Simulation summary

Compound & Space group & Method & Average volume per atom [Å^3/atom] \\
\hline
MoTaGe₂Si₂ & C2/m, no. 12 & DFT (r2SCAN) & 14.7 \\